Computed values

clean Cu2O(111) surface, top Cu atom (originally bonded to 1 O) carrying 1 CF3COO (the surface has 1 H on its O atoms), 1.24 nm² slab cell
functional: r²SCAN+rVV10
atoms-in-molecules (AIM) Bader charge of Cu: 0.60 e
total ligand charge by Bader partitioning: -0.73 e
outward displacement of the Cu atom: 0.43 Å
d_min(Cu–surface): 1.85 Å
number of remaining Cu–surface bonds: 1